DFT-r2SCAN run on orthorhombic Ni₂Ir [Cmcm] finished: lowest of the three principal unscreened plasma energies = 3.92 eV, lowest plasmon excitation energy = 22.94 eV
DFT-r2SCAN run on Pt5B2 [C2/c] finished: lowest of the three principal unscreened plasma energies = 4.77 eV, lowest plasmon excitation energy = 21.73 eV